Calculated properties

According to MACE-MPA-0 (machine-learned potential), YAgSnPbS4 [P2/m] (remark: doubtful: the cell and its end members may not have kept one structure) has a mixing energy relative to YAgSn$_{2}$S$_{4}$ and YAgPb$_{2}$S$_{4}$ in the P2/m structure of -8.447 meV atom⁻¹.